Simulation summary

BaCuN (C2/c), (001)-oriented surface / RPBE / O adsorption energy (RPBE): -0.69 eV / CO adsorption energy (RPBE): -1.95 eV / RPBE adsorption energy of O relative to that of CO: 1.26 eV
TaRhGa (P63/mmc), (11-20)-oriented surface / r2SCAN / E_vac − EF: 4.9 eV
antiperovskite La3InC / r2SCAN+rVV10 / K0: 60 GPa
HfPd8 (I4/mmm), (110)-oriented surface / r2SCAN (remark: on (110), next to Pd) / energy barrier for H2S dissociation from the molecularly adsorbed state (r²SCAN): 0.05 eV / E_ads(dissociated H2S, adjacent fragments, r2SCAN): -2.09 eV / transition-state (TS) energy for H2S splitting at the r2SCAN level: -0.766 eV
InV3O9 (C2/c) / r2SCAN+U / cell volume per atom: 17 Å³ per atom
LaGdO2 (I41/amd) / r2SCAN / magnetic moment per atom: 0.0 μ_B/atom
Y2Ti3O9 (Pna21), spin-restricted / r2SCAN / cell volume per atom: 12 Å³ per atom
NbVMo2B4 (Amm2) / r2SCAN / E_f: -0.7 eV/atom
ordered Hf1.5Zr0.5C (R-3m) / r2SCAN / ρ: 10.79 g/cm3 / energy above the convex hull of competing phases: 18 meV atom⁻¹ / cohesive energy of the solid: 7.47 eV/atom / DOS at EF: 0.30 per eV per atom
LiGe2N3 (Cmc21) / HSE06 / cell volume per atom: 11 Å³ per atom
Ruddlesden-Popper Ba2ZrO4 (I4/mmm), (001) surface / r2SCAN+rVV10 / ionisation energy: 4.0 eV
KAlTe2 (C2/c), (11-2)-oriented surface / r2SCAN+rVV10 (remark: about 0.6 eV more on a face of like energy; a learned potential puts a cut that couldn't be used 0.11 J/m² lower) / semi-local DFT ionization potential (IP): 4.28 eV / semilocal electron affinity χ = E_vac − EC: 1.79 eV
Cr2Rh3 (I4/mmm), neutral Rh vacancy defect, μ_Rh at the Rh-rich limit / r2SCAN+rVV10 / defect formation energy: 2.3 eV
KGe3AsP2 (Pmc21) / r2SCAN+rVV10 / ρ: 3.66 g/cm3 / energy above the convex hull of competing phases: 14 meV atom⁻¹ / cohesive energy of the solid: 3.57 eV/atom
SmPdSb2 (P4/nmm) / r2SCAN / K0: 73 GPa
Fe4AlSi3 (R3), (11-20)-oriented surface / r2SCAN / surface energy γ: 2.1 J m⁻²